With r2SCAN+rVV10, we obtain for monoclinic magnesium amidoborane monoammoniate (Mg(NH$_{3}$)(H$_{5}$BN)$_{2}$) (space group No. 14) an energy of formation of -0.42 eV/atom.
With DFT-r2SCAN, we obtain for monoclinic Sr$_{2}$AuIn$_{3}$ (space group No. 8) an energy of formation of -0.66 eV/atom.
Calculations on rhombohedral Co$_{2}$ZnC (space group No. 160) with DFT-r2SCAN yield an energy of formation of 0.17 eV/atom.
Calculations on monoclinic Ti$_{3}$NbN (space group No. 12) with DFT-r2SCAN yield an energy of formation of -0.80 eV/atom.